Simulation summary

Q: What does r2SCAN give for the 12 non-hydroxyl O atoms (those within 4 Å of the defect) at interstitial H (charge -1; as a hydroxyl; nearest metals Zn at 2.2 Å, Ga at 2.2 Å, Ga at 2.6 Å, Zn at 2.8 Å and In at 3.1 Å) in amorphous InGaZnO4 (a-InGaZnO4) (remark: not checked against measurements; a learned potential made the glass; metals trap two of the electrons, and in HSE06 such forms are almost never as stable as charge +1; includes a lasting rearrangement of the glass; without the cell's charged background, about 0.2 eV higher per unit of positive charge)?
A: The mean O 1s binding energy shift in the initial-state approximation, relative to the same atoms without the defect is -0.19 eV.

Task: estimate the r2SCAN+rVV10 result for the reaction B-N + H2O → B-OH + H-N of one molecule with one B-N bond in H-containing amorphous SiBCN (8 at.% H, simulated as Si28B24N54C8H10) (for one 1.51 Å bond taken as typical, between an attacked B with 2 N and 1 C nearest neighbours and a leaving N with 1 B and 2 Si at 124° and 140° to the bond) (remark: not checked against measurements; the glass is a bond-switching model; this glass's gap and easiest reactions may be those of defects).
Answer: energy of the pre-reaction complex relative to the gas-phase molecule and the bare glass -0.57 eV

Task: estimate the CCSD(T) with measured sublimation enthalpies result for the reaction RhH(CO)4(g) → Rh(s) + 4 CO(g) + 1/2 H2(g).
Answer: change in enthalpy on reaction, ΔH, at 298 K 1.03 eV

Q: What does B3LYP-D4/C-PCM give for the third transition state in the aqueous cleavage of the Si-N bond of Si(NH2)2(OH)-NHSiH3 (a cluster model of silicon nitride) by HF with H3O⁺ (3 further explicit waters, etchant at 1 mol/L, its parts already together, associative path; at this point: Si-O forms)?
A: The length of the Si–N bond to the leaving group is 1.720 Å, the magnitude of the imaginary wavenumber is 42 cm⁻¹, the internuclear distance of the nascent Si–O bond is 2.796 Å and the angle of the bond being formed to the leaving-group bond is 174 °.

Task: estimate the detailed balance with unit sticking on rev-vdW-DF2 result for Al(pentane-2,4-dionato)(CH3)2 adsorbate on CoAl(110) with mixed Al/Co termination (acac: acetylacetonate) (remark: this method missed its lab check on binding energies).
Answer: log10 k_des(200 °C) in s⁻¹ -0.2, log10 k_des(300 °C) in s⁻¹ 3.7 and log10 k_des(400 °C) in s⁻¹ 6.3

Task: estimate the rev-vdW-DF2//r2SCAN+rVV10 result for the etch step (*O)SiF3 + HCl(g) → *OH + SiClF3(g) (HCl breaking the last Si-O back bond; once the site has reacted with 2 HF) on amorphous SiO2 surface with an OH density of 4.1 nm⁻² (starting geometry around one Si atom: Si-F bonds of 1.57, 1.57 and 1.57 Å, Si-O bond of 1.59 Å, in a cell of 1.45 nm²) (remark: not checked against measurements; a better way to the gas may need less; one patch of a glass that a learned potential made; one site of one small amorphous model; the surface is metastable, as it has a lower form).
Answer: desorption energy (E_des) of the gas-phase product 0.30 eV

Q: What does ωB97X-D3(BJ) give for gaseous SiCl(OH)2⁻ (singlet, anion of: chlorodihydroxosilicon)?
A: The silicon–chlorine distance is 2.340 Å, the center-to-ligand d_min(Si–O) is 1.709 Å, the longest Si–O distance from the central atom to a ligand is 1.719 Å, the minimum bond angle θ(Cl–Si–O) is 92 °, the widest Cl–Si–O angle is 94 ° and the bond angle ∠(O–Si–O) is 103 °.

Q: What does rev-vdW-DF2 give for CH3NCHC(CH2)OH adsorbed on Ni-terminated δ-Ni2Si(100) (axes b < a < c)?
A: The shortest C–Ni bond length between adsorbate and surface is 2.04 Å, the shortest N–Ni bond length between adsorbate and surface is 1.97 Å, the largest C-C bond length inside the adsorbate is 1.47 Å, the d(C–O) in the adsorbate is 1.34 Å and the length of the longest C-N bond within the adsorbed species is 1.46 Å.

Q: What does transition-state theory on r2SCAN+rVV10 give for the reaction O-H* + Ru(tmm)(CO)3 → O-Ru(CO)3(tmm·H)* (Ru(tmm)(CO)3 = tricarbonyl(trimethylenemethane)ruthenium) at a full inhibitor layer of (dimethylamino)trimethylsilane (bound by SiMe3(NMe2) + H* → SiC3H9* + C2H7N; 3.0 per nm²), less one molecule per cell, on hydroxylated monoclinic ZrO2 (-111) surface with a bridging OH density of 4.5 nm⁻² (1.33 nm² supercell, gas pressure 10 Pa) (remark: not checked against measurements; with estimated vibrations)?
A: The activation energy for reaction out of the adsorbed state from the Arrhenius equation at 250 °C is 1.30 eV, the log10 of the prefactor of the reaction from the adsorbed state in s⁻¹ at 250 °C is 13.1, the base-10 logarithm of the unimolecular rate constant from the adsorbed state in s⁻¹ at 250 °C is 0.5, the lg(k_rev/s⁻¹), T = 250 °C is 8.3 and the base-10 logarithm of the per-site forward rate in s⁻¹ at 250 °C, assuming no reverse reaction is -5.1.

Task: estimate the scalar-relativistic LDA result for an isolated pair of neutral K and Ba atoms (lowest electronic state found, relative to the separate atoms) (remark: not checked against measurements).
Answer: interatomic potential at 3.25 Å 0.203 eV, interatomic potential at 3.5 Å -0.063 eV and interatomic potential at 3.75 Å -0.248 eV

Task: estimate the rev-vdW-DF2 result for breakdown of COOH already adsorbed on iridium (211) into CO* and OH* (remark: this method missed its lab check).
Answer: transition-state energy relative to the adsorbed reactant 0.43 eV

Q: What does r2SCAN-D4/SMD//B3LYP-D4 give for the aqueous cleavage of the Si-O bond of Si(OH)2-O in the ring Si(OH)2O(SiH2O) (a cluster model of strained SiO2) by OH⁻ (3 further explicit waters, etchant at 1 mol/L, an alternative to the lowest path found, associative path) (remark: this method missed its lab check)?
A: The Gibbs free energy barrier at 25 °C (largest rise from the reactants or any preceding minimum) is 38.7 kJ/mol.